At the r2SCAN+rVV10 level, SrLa2Bi9 (P4/mmm, No. 123) shows an ε1 at 633 nm of -18 and an imaginary part of the dielectric function at 633 nm of 23.